rev-vdW-DF2 gives CCCC(C)O adsorbed on Al/Cu-terminated θ-CuAl2(101) a net Bader charge on the adsorbate of -4.25 e, a work function change on adsorption (one adsorbate per 1.41 nm²) of 0.15 eV and a highest harmonic wavenumber of the adsorbate of 1755 cm-1.